Computed values

Hf5ZrC6 (space group P-3m1), neutral C vacancy (site 1 of 3), 36-atom cell, from the pure elements / DFT (PBEsol) / ΔEf: 1.01 eV
hexagonal Mg4IrPtSi2 (11-20) surface (space group P-6m2), 10.5 Å film / DFT (r2SCAN) / density of states N(E) averaged over approximately EF ± 0.2 eV: 0.265 states/eV per atom
monoclinic Co2V2O7 (space group C2/m) / DFT (PBEsol) / net magnetic moment μ: 0.55 μ_B/atom
tetragonal Ga2Se2Te (space group I41md), Sn_Te defect, 1 in 8 / PBEsol+D3 / computed HOMO-LUMO gap: 0.664 eV